Calculated properties

CoAl (R-3m), (11-20) surface, 6.7 Å film by DFT-PBEsol -> average nearest-neighbour interatomic distance 2.415 Å, geometric slab thickness excluding atomic radii 5.524 Å, separation of the closest pair of atoms 2.334 Å
hexagonal Li2MgPb(0001) (P6_3/mmc), 8.6 Å film by DFT-PBEsol -> average nearest-neighbour interatomic distance 2.843 Å, geometric slab thickness excluding atomic radii 6.689 Å, separation of the closest pair of atoms 2.798 Å
niobium carbide (NbC), thin (001)-oriented layer, about 9 Å thick, with In for the outermost Nb by DFT-PBEsol -> average nearest-neighbour interatomic distance 2.232 Å, thickness between the outermost atoms 7.347 Å, nearest-neighbour distance from a substitution site to the rest of the slab 2.240 Å
trigonal ordered Cd0.5Hg0.5S(11-20) (P3m1), 6.3 Å film by DFT-PBE -> average nearest-neighbour interatomic distance 2.490 Å, geometric slab thickness excluding atomic radii 4.464 Å, separation of the closest pair of atoms 2.444 Å
δ-hafnium nitride(001), 11.2 Å film by DFT-PBEsol -> average nearest-neighbour interatomic distance 2.206 Å, geometric slab thickness excluding atomic radii 9.148 Å, separation of the closest pair of atoms 2.147 Å
monoclinic MgSb2(010) (P2_1/m), 6.1 Å film by DFT-PBEsol -> average nearest-neighbour interatomic distance 2.874 Å, geometric slab thickness excluding atomic radii 4.432 Å, separation of the closest pair of atoms 2.828 Å
Sr2PbO4-type cadmium stannate(010), 10.1 Å film by DFT-PBE -> average nearest-neighbour interatomic distance 2.118 Å, geometric slab thickness excluding atomic radii 8.701 Å, separation of the closest pair of atoms 2.054 Å
In4Te2SeS (Pm), sheet, 1 layer by PBE+D3(BJ) -> average nearest-neighbour interatomic distance 2.703 Å, thickness between the outermost atoms 5.524 Å, cell length a 4.122 Å, unit-cell edge length b 7.129 Å
orthorhombic AuGa(001) (Pnma), 12.9 Å film by DFT-PBE -> average nearest-neighbour interatomic distance 2.650 Å, geometric slab thickness excluding atomic radii 11.66 Å, separation of the closest pair of atoms 2.618 Å
FeCoNi (Imm2), (010) surface, 8.8 Å film by DFT-PBEsol -> average nearest-neighbour interatomic distance 2.431 Å, geometric slab thickness excluding atomic radii 6.993 Å, separation of the closest pair of atoms 2.416 Å
theta-Al2Cu(100) (I4/mcm), 12.2 Å film by DFT-PBE -> average nearest-neighbour interatomic distance 2.515 Å, geometric slab thickness excluding atomic radii 10.69 Å
monoclinic In3Ga3Sb2As4(010) (Cm), 12.8 Å film by DFT (r2SCAN) -> average nearest-neighbour interatomic distance 2.539 Å, geometric slab thickness excluding atomic radii 11.55 Å, separation of the closest pair of atoms 2.445 Å
rhombohedral magnesium silicon nitride (MgSiN2) (R3m), (11-20) surface plane, 4.6 Å film by DFT-PBE -> average nearest-neighbour interatomic distance 1.768 Å, geometric slab thickness excluding atomic radii 3.545 Å, separation of the closest pair of atoms 1.635 Å
hexagonal AgZn3(11-20) (P-6m2), 5.7 Å film by DFT-PBE -> average nearest-neighbour interatomic distance 2.535 Å, geometric slab thickness excluding atomic radii 4.423 Å, separation of the closest pair of atoms 2.480 Å
La2O2Bi2Se3S, freestanding sheet by DFT-PBE -> average nearest-neighbour interatomic distance 2.586 Å, thickness between the outermost atoms 11.85 Å, cell length a 4.115 Å, average nearest-neighbor distance for sulfur atoms 2.514 Å, average nearest-neighbor distance for selenium atoms 2.865 Å
rhombohedral CoPt2NiSi2(11-20) (R3m), 7.7 Å film by DFT-PBEsol -> average nearest-neighbour interatomic distance 2.276 Å, geometric slab thickness excluding atomic radii 5.757 Å, separation of the closest pair of atoms 2.223 Å